First-principles data

Calculations on LiNaBF5 (space group C2/c, #15) with AM05 (remark: doubtful: it includes the strain energy of another functional's geometry) yield an E_mix (ref. Li2BF5 and Na2BF5, both I41/amd) of 0.046 meV/atom.